DFT results

Within transition-state theory on ωB97M-V//r2SCAN+rVV10, bis(cyclopentadienyl)dihydridomolybdenum adsorbed on amorphous Si3N4 with surface densities of 4.3 NH2 and 4.3 NH per nm² (1.16 nm² cell, gas at 10 Pa) (remark: not checked against measurements; one patch of a glass that a learned potential made; the slab has a lower form) is found to have a log10 of the equilibrium fractional coverage by the intact molecule, ignoring reactions (250 °C) of -4.9.
Within transition-state theory on rev-vdW-DF2//r2SCAN+rVV10, triethylaluminium adsorbed on a full inhibitor layer of aniline (bound by aniline → C6H6N* + ½ H2; 2.6 per nm²) on clean molybdenum (110) surface (1.54 nm² cell, gas at 10 Pa) (remark: not checked against measurements; with estimated vibrations) is found to have a log10 of the equilibrium fractional coverage by the intact molecule, ignoring reactions (250 °C) of -6.3.